Simulation summary

Task: estimate the RPBE on rescaled r2SCAN geometries result for an isolated [111] nanowire with a diameter of 1.06 nm, made of cubic rhodium [Fm$\bar{3}$m] (42 atoms per repeat, 300 K, current along the wire) (remark: not checked against measurements; functionals differ widely on its moments; the k-mesh may miscount a channel).
Answer: conductance in the ballistic limit 5.20 G₀, ballistic conductance normalised to cross-sectional area 0.447 ×10¹⁵ S/m², area-normalized ballistic conductance relative to bulk 0.207, σ/σ$_{bulk}$ in the constant relaxation time approximation with τ = τ$_{bulk}$ 0.0338 and majority-spin ballistic conductance fraction G$_{maj}$/(G$_{maj}$ + G$_{min}$) 50 %

Task: estimate the RPBE on r2SCAN geometries result for Ag incorporated on the Al sublattice (Ag$_{\mathrm{Al}}$) in tetragonal TiAlN$_2$ [I4$_1$/amd] (an ordered alloy) (remark: not checked against measurements).
Answer: solution energy of Ag relative to bulk Ag and bulk Al 5.04 eV

Q: What does PBEsol give for interstitial H at the Σ5 (310)[001] symmetric tilt grain boundary in bcc Mo (one H atom per 0.31 nm² of boundary, pulled along its normal at 0 K with the lateral lattice held, 52-site bicrystal 5.2 Å across at its narrowest with boundaries 13 Å apart, strain counted from the clean bicrystal's length, tension positive) (remark: not fully relaxed)?
A: The normal stress under 13.5% tensile strain is 15.9 GPa and the normal stress under 15% tensile strain is 18.4 GPa.

Task: estimate the HSE06 result for the vacancy (v$_{\mathrm{C}}$) in diamond (carbon) (net spin 1 μB at charge +1 and 0 μB at charge 0) (remark: the spin is unsure; may be a broken-symmetry spin state).
Answer: generalised configuration coordinate offset ΔQ between the +1 and 0 charge states 0.31 amu^½ Å and maximum atomic displacement between charge states +1 and 0 0.03 Å